DFT results

We ran PET-OMat-S (machine-learned potential) on MgZrCo2 (Fm-3m) and found that its GH is 66.81 GPa, its VRH-averaged elastic modulus E is 170.8 GPa, its elastic stiffness constant C11 is 210.9 GPa, its elastic stiffness constant C12 is 86.98 GPa, its elastic stiffness constant C44 is 70.26 GPa and its Hill-averaged Poisson ratio is 0.278.

When Pd5Ni (No. 189) is calculated with HSEsol (remark: doubtful: the run may have ended in a false, metastable or unconverged electronic or spin state), the density of states N(E) averaged over approximately EF ± 0.2 eV is 0.616 states/eV per atom and the DOS spin polarization near EF is -67.23 %.

When Ag8Ni (No. 139) is calculated with HSE06, the volume per atom is 17 Å^3/atom.

We ran r2SCAN+D3(BJ) on Ga4TeS3 (No. 6) and found that its hole conductivity effective mass (directional harmonic mean) is 0.437 m_e.

When Fe3PtNi4 (Pmmm) is calculated with EAM (force field), the compression modulus is 164 GPa.

We ran MACE-MPA-0 (machine-learned potential) on IrBiTe (No. 31) (remark: without LO-TO splitting) and found that its highest-frequency Γ mode without LO–TO splitting is 172 1/cm.

We ran r2SCAN on Ta4MoTe10 (R3m) (remark: doubtful: it includes the strain energy of another functional's geometry) and found that its enthalpy of formation is -0.4 eV per atom.

When cubic CsSnCl3 (Pm-3m) is calculated with MACE-MPA-0 (machine-learned potential) (remark: without LO-TO splitting), the highest-frequency Γ mode without LO–TO splitting is 74 1/cm.